First-principles data

hybrid DFT (HSE06) run on Br4Cd2I4PbSn (P-1) (remark: doubtful: it includes the strain energy of another functional's geometry) finished: mixing energy relative to PbCdBr2I2 and SnCdBr2I2 in the C2/m structure = 0.078 meV atom⁻¹